Compound  Space group  System  Method  Electron affinity [eV]
(11-20) rhombohedral Pb3CdS4 surface  R-3m  8.2 Å thick film  DFT-PBE  3.22
(010) ferroelectric sodium nitrite surface  -  13.6 Å thick film  DFT-PBE  4.40
(110) antifluorite lithium selenide surface  -  8.5 Å thick film  DFT-r2SCAN  1.72
Pb3SSeTe  P3m1  (11-20) surface, 6.6 Å film  DFT-PBEsol  4.04
(11-20) hexagonal lithium arsenide surface  P6/mmm  11.3 Å thick film  DFT-PBEsol  3.19
(110) 3C-silicon carbide surface  F-43m  6.2 Å film with H-terminated surfaces  PBE0@PBE  2.03
lithium tetrafluoroaluminate  -  (110)-oriented film, t ≈ 9 Å, outermost F atoms replaced with Br  DFT-PBE  2.71
(010) monoclinic ordered GaAs0.25Sb0.75 surface  Cm  4.3 Å thick film  DFT-r2SCAN  3.82